DFT results

| compound | space group | case | method | remark | result |
|---|---|---|---|---|---|
| Zn4SeS3 | P-43m | W on Zn's site, an ordered alloy, with the pure elements as reservoirs | HSE06 | a hybrid suits this metal reservoir poorly; not checked against measurements | formation energy with Fermi level in mid gap 4.15 eV; most stable charge with Fermi level in mid gap 1 e; formation energy with Fermi level at valence band top (charge +2) 1.20 eV; formation energy with Fermi level at valence band top (charge +1) 2.63 eV; formation energy with Fermi level at valence band top (charge 0) 4.70 eV; formation energy with Fermi level at valence band top (charge -1) 7.65 eV |
| α-cristobalite SiO₂(101) surface with 4.9 single silanol groups/nm² | - | reaction O-Si(SiCl3)Cl2* + NH3 → O-SiCl2(NH2)* + SiHCl3 (co-reactant's ligand exchange; following O-H* + Si2Cl6 → O-Si(SiCl3)Cl2* + HCl; the grafted Si is bonded to one O of the surface; SiCl3 = trichlorosilyl), calculated in a cell of 1.63 square nanometers | r2SCAN+rVV10 | not checked against measurements | adsorption energy before reaction (negative if bound) -0.72 eV; reaction energy (from the separated reactants to the separated products) -0.53 eV; reaction energy (from the separated reactants to the separated products, at the best site found) -0.87 eV; reaction energy (from the separated reactants to the adsorbed products, before desorption) -1.05 eV; desorption energy of the gaseous product 0.52 eV |
| HfO₂ | Pca2₁, no. 29 | magnesium-hydrogen pair (Mg_Hf–Hᵢ), charge 0, spin 1/2, about C1 symmetry, nucleus: O with 2 Hf at 2.00 to 2.09 Å and 1 Mg at 2.13 Å, 2.64 Å from the atom with the most spin | DD-PBE0 on HSE06 geometries | this charge is never the stable one; the electron may be partly the host's own | isotropic ¹⁷O hyperfine coupling a -8.38 MHz; axial ¹⁷O hyperfine coupling b (A∥ = a + 2b) -8.86 MHz; quadrupole coupling eQVzz/h of ¹⁷O -1.03 MHz; net spin on the atom (in its Voronoi cell) 0.050 electrons |
| non-crystalline Ga-Zn oxide of metal composition Ga:Zn = 1:5 | - | Zn atom (bonded to 4 O; 3.14 Å from the defect) at an O vacancy holding one H (charge +1; as H on metal; the missing O was bonded to 4 Zn; nearest metals Zn at 1.8 Å, Zn at 1.9 Å, Zn at 2.6 Å, Zn at 2.7 Å and Zn at 3.1 Å) | HSE06 on r2SCAN geometries | such values missed their lab check; a learned potential made the glass | quadrupole coupling C_Q of ⁶⁷Zn 29.2 MHz |